Computed values

Compound & Space group & Functional & Result \\
\hline
NpB$_{4}$H$_{16}$ & No. 137 & r²SCAN+rVV10 & per-atom electron population of the occupied Np(6d) states 2.3; neptunium 6d band centre (filled states only, valence band top at zero) -3.76 eV; per-atom electron population of the occupied Np(5f) states 3.8; neptunium 5f band centre (filled states only, valence band top at zero) -0.46 eV; per-atom electron population of the occupied B(2p) states 2.5; boron 2p band centre (filled states only, valence band top at zero) -2.25 eV \\
GeSbP & Pm & r²SCAN+rVV10 & per-atom electron population of the occupied Ge(4s) states 1.4; germanium 4s band centre (filled states only, valence band top at zero) -9.56 eV; per-atom electron population of the occupied Ge(4p) states 2.5; per-atom electron population of the occupied Sb(5s) states 1.8; antimony 5s band centre (filled states only, valence band top at zero) -8.88 eV; per-atom electron population of the occupied Sb(5p) states 3.1 \\
ScTe & No. 129 & r²SCAN+rVV10 & per-atom electron population of the occupied Sc(3d) states 2.0; occupied Sc 3d band center relative to the Fermi level -2.45 eV; per-atom electron population of the occupied Te(5s) states 1.7; occupied Te 5s band center relative to the Fermi level -12.52 eV; per-atom electron population of the occupied Te(5p) states 4.6; occupied Te 5p band center relative to the Fermi level -4.20 eV \\
Na2CeMgSe4 & P2/m & r²SCAN+rVV10 & per-atom electron population of the occupied Ce(5d) states 2.2; per-atom electron population of the occupied Ce(4f) states 1.0; cerium 4f band centre (filled states only, valence band top at zero) -0.60 eV; per-atom electron population of the occupied Se(4p) states 4.9; selenium 4p band centre (filled states only, valence band top at zero) -1.37 eV \\
Pd$_{5}$MgLaP$_{2}$ & No. 123 & DFT (r2SCAN) & per-atom electron population of the occupied La(5d) states 2.1; occupied La 5d band center relative to the Fermi level -3.64 eV; per-atom electron population of the occupied La(4f) states 0.2; occupied La 4f band center relative to the Fermi level -2.79 eV; per-atom electron population of the occupied Pd(4d) states 9.3; occupied Pd 4d band center relative to the Fermi level -3.37 eV \\
Al$_{5}$Ga$_{6}$Y & No. 65 & DFT (r2SCAN) & per-atom electron population of the occupied Al(3p) states 1.9; occupied Al 3p band center relative to the Fermi level -4.58 eV \\
Rh$_{2}$Hf$_{2}$SbAs & No. 6 & DFT (r2SCAN) & per-atom electron population of the occupied Hf(5d) states 2.9; hafnium 5d band centre (filled states only, valence band top at zero) -2.57 eV; per-atom electron population of the occupied Rh(4d) states 8.4; rhodium 4d band centre (filled states only, valence band top at zero) -3.03 eV; per-atom electron population of the occupied Sb(5s) states 1.5; antimony 5s band centre (filled states only, valence band top at zero) -10.32 eV \\
Y3AuIn3Ge2 & P-62m & DFT (r2SCAN) & per-atom electron population of the occupied Y(4d) states 2.1; occupied Y 4d band center relative to the Fermi level -2.57 eV; per-atom electron population of the occupied Au(5d) states 9.5; occupied Au 5d band center relative to the Fermi level -5.70 eV; per-atom electron population of the occupied In(5s) states 1.1; occupied In 5s band center relative to the Fermi level -6.33 eV \\
SnZn$_{4}$Pt$_{15}$ & No. 123 & DFT (r2SCAN) & per-atom electron population of the occupied Pt(5d) states 9.0; occupied Pt 5d band center relative to the Fermi level -3.33 eV; per-atom electron population of the occupied Zn(3d) states 10; occupied Zn 3d band center relative to the Fermi level -7.08 eV; per-atom electron population of the occupied Sn(5s) states 1.5; occupied Sn 5s band center relative to the Fermi level -7.87 eV \\
CoBaP$_{2}$O$_{7}$ & No. 2 & r²SCAN+U & per-atom electron population of the occupied O(2p) states 5.1; oxygen 2p band centre (filled states only, valence band top at zero) -3.28 eV \\
SnTiHf & No. 129 & DFT (r2SCAN) & per-atom electron population of the occupied Hf(5d) states 3.1; occupied Hf 5d band center relative to the Fermi level -1.85 eV; per-atom electron population of the occupied Ti(3d) states 2.9; occupied Ti 3d band center relative to the Fermi level -1.45 eV; per-atom electron population of the occupied Sn(5s) states 1.3; occupied Sn 5s band center relative to the Fermi level -8.26 eV \\
Ga4Sn & C2/m & DFT (r2SCAN) & per-atom electron population of the occupied Sn(5p) states 2.0; occupied Sn 5p band center relative to the Fermi level -3.32 eV \\
Pt$_{5}$Fe$_{4}$ & No. 139 & DFT (r2SCAN) & per-atom electron population of the occupied Fe(3d) states 6.5; occupied Fe 3d band center relative to the Fermi level -3.63 eV; per-atom electron population of the occupied Pt(5d) states 9.0; occupied Pt 5d band center relative to the Fermi level -3.80 eV \\
HgB$_{4}$O$_{6}$F$_{2}$ & No. 2 & DFT (r2SCAN) & per-atom electron population of the occupied F(2p) states 5.6; fluorine 2p band centre (filled states only, valence band top at zero) -3.27 eV \\
Ni$_{2}$BiTe$_{3}$ & No. 12 & r²SCAN+rVV10 & per-atom electron population of the occupied Bi(6s) states 1.9; occupied Bi 6s band center relative to the Fermi level -11.12 eV; per-atom electron population of the occupied Bi(6p) states 3.0; occupied Bi 6p band center relative to the Fermi level -3.29 eV; per-atom electron population of the occupied Ni(3d) states 8.9; occupied Ni 3d band center relative to the Fermi level -2.43 eV \\
SrSb$_{5}$ & No. 12 & r²SCAN+rVV10 & per-atom electron population of the occupied Sb(5s) states 1.8; occupied Sb 5s band center relative to the Fermi level -9.33 eV; per-atom electron population of the occupied Sb(5p) states 3.4; occupied Sb 5p band center relative to the Fermi level -3.10 eV \\
Ag2W2O7 & C2/m & DFT (r2SCAN) & per-atom electron population of the occupied Ag(4d) states 9.9; silver 4d band centre (filled states only, valence band top at zero) -1.32 eV; per-atom electron population of the occupied W(5d) states 3.1; tungsten 5d band centre (filled states only, valence band top at zero) -5.18 eV; per-atom electron population of the occupied O(2p) states 4.8; oxygen 2p band centre (filled states only, valence band top at zero) -3.77 eV \\
NiSbTe & No. 31 & DFT (r2SCAN) & per-atom electron population of the occupied Ni(3d) states 8.9; occupied Ni 3d band center relative to the Fermi level -2.43 eV; per-atom electron population of the occupied Sb(5s) states 1.8; occupied Sb 5s band center relative to the Fermi level -9.50 eV; per-atom electron population of the occupied Sb(5p) states 3.2; occupied Sb 5p band center relative to the Fermi level -3.60 eV \\
CoSn3 & P21/m & DFT (r2SCAN) & per-atom electron population of the occupied Co(3d) states 8.0; occupied Co 3d band center relative to the Fermi level -2.00 eV; per-atom electron population of the occupied Sn(5s) states 1.5; occupied Sn 5s band center relative to the Fermi level -7.61 eV; per-atom electron population of the occupied Sn(5p) states 2.6; occupied Sn 5p band center relative to the Fermi level -3.76 eV \\
NbCrLi$_{4}$O$_{6}$ & No. 5 & r²SCAN+U & per-atom electron population of the occupied Cr(3d) states 4.1; chromium 3d band centre (filled states only, valence band top at zero) -2.06 eV; per-atom electron population of the occupied Nb(4d) states 2.6; niobium 4d band centre (filled states only, valence band top at zero) -4.67 eV; per-atom electron population of the occupied O(2p) states 5.1; oxygen 2p band centre (filled states only, valence band top at zero) -3.07 eV \\
Sc$_{6}$CuBr$_{10}$ & No. 2 & r²SCAN+rVV10 & per-atom electron population of the occupied Cu(3d) states 9.5; occupied Cu 3d band center relative to the Fermi level -4.21 eV; per-atom electron population of the occupied Sc(3d) states 1.8; occupied Sc 3d band center relative to the Fermi level -2.99 eV; per-atom electron population of the occupied Br(4p) states 5.4; occupied Br 4p band center relative to the Fermi level -5.39 eV \\
PrB$_{2}$O$_{4}$Cl & No. 2 & DFT (r2SCAN) & per-atom electron population of the occupied Cl(3p) states 5.5; chlorine 3p band centre (filled states only, valence band top at zero) -1.11 eV \\
SnZnCu$_{2}$Te$_{2}$Se$_{2}$ & No. 5 & r²SCAN+rVV10 & per-atom electron population of the occupied Cu(3d) states 9.8; copper 3d band centre (filled states only, valence band top at zero) -2.24 eV; per-atom electron population of the occupied Zn(3d) states 10; zinc 3d band centre (filled states only, valence band top at zero) -7.52 eV; per-atom electron population of the occupied Sn(5s) states 1.4; tin 5s band centre (filled states only, valence band top at zero) -8.43 eV \\
ZnFeMg & No. 74 & DFT (r2SCAN) & per-atom electron population of the occupied Fe(3d) states 6.9; occupied Fe 3d band center relative to the Fermi level -2.47 eV; per-atom electron population of the occupied Zn(3d) states 10; occupied Zn 3d band center relative to the Fermi level -7.44 eV \\